| crystal | space group | case | functional | remark | result | expt. |
|---|---|---|---|---|---|---|
| Nb2Hf3Se9Te | P3m1 | - | DFT-r2SCAN | doubtful: it includes the strain energy of another functional's geometry | energy of formation -1.25 eV per atom | - |
| TiTaSi3C5 | Cm | under uniaxial strain of -2% in the [001] direction | DFT-PBEsol | - | volume 11.5 Å³ per atom | - |
| Al2BN2Sb | P3m1 | - | DFT-r2SCAN | - | energy of formation -0.56 eV per atom | - |
| triniobium aluminide | P4/mmm | - | MACE-MPA-0 (machine-learned potential) | - | volume 17.5 Å³ per atom | - |
| AuNi6Pt | P4/mmm | (001)-plane biaxial strain: -0.75% | DFT-PBEsol | - | net moment 0.49 μB per atom | - |
| Sn2CaBaO6 | P4/mmm | - | DFT-PBEsol | - | energy of formation -2.24 eV per atom | - |
| MnCo6 | C2/m | - | DFT-PBEsol | doubtful | density 9.422 g/cm³; mean distance to the nearest neighbour 2.431 Å; lattice constant a 10.68 Å; lattice constant b 2.434 Å; lattice constant c 5.984 Å; β of the conventional cell 112.2 ° | - |
| HgInPd10Se2 | I4/mmm | (001)-plane biaxial strain: +2% | DFT-HSE06 | - | calculated band gap 0.00 eV | - |
| WTiZr2N4 | C2/m | (100)-plane biaxial strain: -1% | DFT-r2SCAN | - | longest distance from Zr to its first shell of neighbours 2.270 Å; strain normal to the (100) plane 0.919 % | - |
| CrW2V5 | I4/mmm | - | DFT-r2SCAN | - | lattice constant a 4.272 Å; lattice constant c 11.95 Å; density 10.26 g/cm³; mean distance to the nearest neighbour 2.588 Å; shortest distance from V to its first shell of neighbours 2.574 Å; longest distance from V to its first shell of neighbours 3.104 Å | - |
| Sn6Ge5Si | P3m1 | - | MS0 | - | density of states within about 0.4 eV of the Fermi level 0.162 states/eV per atom | - |
| In2GaPAs2 | I-4m2 | - | MACE-MPA-0 (machine-learned potential) | - | lowest optical phonon at the zone centre (negative if imaginary) 65.17 cm⁻¹ | - |
| Ag2CuIn4 | C2/m | at 1 GPa | DFT-r2SCAN | - | longest distance from Cu to its first shell of neighbours 2.704 Å; change in volume -1.413 % | - |
| C7H5BrO2 | P21 | - | HSE06+D3 | - | calculated band gap 3.27 eV | - |
| ordered Ba0.75Ca0.25Se | P4/mmm | - | TASK | - | hole mass (harmonic mean over directions) 0.596 m_e | - |
| Eu2BiSb2 | Immm | at 1 GPa | DFT-PBEsol | - | longest distance from Eu to its first shell of neighbours 3.337 Å; change in volume -1.955 % | - |
| C4H4O2 | P-1 | at p = 2 GPa | DSH | - | calculated smallest direct gap 7.297 eV | - |
| ZnAgPS2O2 | C2 | - | GW (G0W0@r2SCAN) | - | calculated band gap 3.64 eV | - |
| CrPd3 | I4/mmm | at 2.5 GPa | LAK | - | density of states within about 0.2 eV of the Fermi level 1.166 states/eV per atom; spin polarisation near the Fermi level 65.37 %; largest spin moment on one atom 3.493 μB | - |
| C16H28CuN2O2 | C2/c | (100)-plane biaxial strain: -0.75% | r2SCAN+D3(BJ) | - | largest spin moment on one atom 0.613 μB; energy relative to the unstrained cell -0.047 meV/atom; mean in-plane stress, positive in tension -0.053 GPa | - |
| ScMnH5 | C2/c | - | DFT-r2SCAN | doubtful | lowest optical phonon at the zone centre (negative if imaginary) -240.9 cm⁻¹ | - |
| Sn2Os3Nb2 | R3m | under uniaxial strain of -2% in the [0001] direction | DFT-r2SCAN | - | mean transverse strain 0.567 % | - |
| TaSrNO2 | Pmc21 | - | TPSS | - | calculated smallest direct gap 1.146 eV | TaSrNO2 (perovskite, I4/mcm): optical gap 2.2 eV (diffuse reflectance) |
| SnAl4C2Se | P-6m2 | fixed Sc4SnC2Se cell | MN15-L | - | density of states within about 0.2 eV of the Fermi level 0.199 states/eV per atom | - |